First-principles data

CuP$_{2}$Se (space group Pbca), As$_\text{Se}$; HSE06; acceptor ionization energy (0/1-): 0.67 eV; (0/1-) defect level below the bottom of the conduction band: 0.79 eV